We ran r²SCAN+rVV10 on Hf$_{2}$ZrTiO$_{8}$ [P$\bar{4}$2m] (remark: doubtful: it includes the strain energy of another functional's geometry) and found that its ΔE$_{f}$ is -3.8 eV/atom.